With ωB97M-V//ωB97X-D3(BJ), we obtain for the gas-phase ion-pair formation e⁻ + Nb(NtBu)H → Nb(NtBu)⁺ + H⁻ + e⁻ (remark: not checked against measurements) a thermodynamic energy threshold E_thr at 0 K of 8.39 eV.

Calculations on the gas-phase DEA pathway from MoF₅(OH) to the fragment anion OH⁻ and its neutral counterpart MoF₅ with CCSD(T)//ωB97X-D3(BJ) (remark: not checked against measurements; some of this molecule's thresholds have a large triples correction) yield a thermodynamic energy threshold E_thr at 0 K of 1.09 eV.